Simulation summary

Task: estimate the r2SCAN result for an O atom (bonded to 1 In, 1 Ga and 1 Zn; to 1 In, 1 Ga and 2 Zn without the defect; 2.19 Å from the defect) at an O vacancy (charge +2; the missing O was bonded to 1 In, 1 Ga and 1 Zn; nearest metals Zn at 2.0 Å, Ga at 2.3 Å, In at 2.5 Å, Ga at 3.1 Å and Ga at 3.3 Å) in amorphous InGaZnO4 (remark: not checked against measurements; a learned potential made the glass; without the cell's charged background, about 0.2 eV higher per unit of positive charge; with the core hole its sign may differ).
Answer: initial-state O 1s core-level binding energy shift relative to the O average in the defect-free film -0.34 eV and O 1s binding energy shift in the initial-state approximation, relative to the same atom without the defect 0.16 eV